Calculated properties

Crystal, System, Functional, Remark, Isotropic ¹⁷⁷Hf hyperfine coupling a [MHz], Axial ¹⁷⁷Hf hyperfine coupling b (A∥ = a + 2b) [MHz]
baddeleyite-type hafnium oxide, "Al–N complex (Al(Hf)–N(O)), charge +3, spin 1/2, on the O site with 3 Hf at a mean 2.08 Å, about C1 symmetry, nucleus: Hf with 6 O at 2.00 to 2.24 Å and 1 N at 2.84 Å, 2.84 Å from the atom with the most spin", PBEsol on HSE06 geometries, the isotropic part lacks core polarization, 0.79, 1.96